| Crystal | Space group | Case | Theory | Result |
|---|---|---|---|---|
| CsCl-type CoSi | Pm-3m | - | WC | density of states within about 0.4 eV of the Fermi level 0.685 states/eV per atom; spin polarisation near the Fermi level -38.70 %; largest spin moment on one atom 0.521 μB |
| HfRu3C | Pm-3m | Ta substituting for Hf, 1 in 8 | r2SCAN+SOC | density of states within about 0.4 eV of the Fermi level 0.302 states/eV per atom |
| Y2Pd4CuGa3 | C222 | Ag on the Pd site (site 2 of 3), 1 in 12 | HSE | density of states within about 0.4 eV of the Fermi level 0.423 states/eV per atom |
| W3MoSi2C6 | P3m1 | neutral C vacancy (site 6 of 6), 48-atom cell | r²SCAN | density of states within about 0.4 eV of the Fermi level 0.424 states/eV per atom |